DFT results

Within derived from AMSET without the carriers' screening of phonons (r2SCAN's bands fitted to HSE06's, with spin-orbit coupling), and from the phonons' Boltzmann equation (r2SCAN+rVV10), Mg2HgZn2Se5 (space group Cmc2_1) (temperature: 300) is found to have a p-type zT_max at 600 K with κ_lat extrapolated from 300 K of 0.301.
Within derived from AMSET without the carriers' screening of phonons (r2SCAN's bands fitted to HSE06's, with spin-orbit coupling), and from the phonons' Boltzmann equation (r2SCAN+rVV10), stannite Cu2CdSiTe4 (space group I-42m) is found to have a p-type zT_max at 600 K with κ_lat extrapolated from 300 K of 0.492.
Within derived from AMSET without the carriers' screening of phonons (r2SCAN's bands fitted to HSE06's, with spin-orbit coupling), and from the phonons' Boltzmann equation (r2SCAN), LuAgSe2 (space group P212121) is found to have a p-type zT_max at 600 K with κ_lat extrapolated from 300 K of 0.285.
Within derived from AMSET without the carriers' screening of phonons (r2SCAN's bands fitted to HSE06's, with spin-orbit coupling), and from the phonons' Boltzmann equation (r2SCAN+U), Sr3Ga2P4 (space group C2/c) is found to have a p-type zT_max at 600 K with κ_lat extrapolated from 300 K of 0.1705.